Computed values

- hexagonal ScTaPt4Ga2 (space group P-6m2, no. 187), pressure: 3 GPa: PBEsol density of states within about 0.2 eV of the Fermi level 0.436 states/eV per atom